Within hybrid DFT (HSE06), Ti substituting for In (TiIn) in Al1 As4 In3 [P4̄3m] (an ordered alloy) is found to have a minimum Ti–As interatomic distance in charge state 0 of 2.55 angstrom and a Ti off-site displacement, q = 0 of 0.01 angstrom.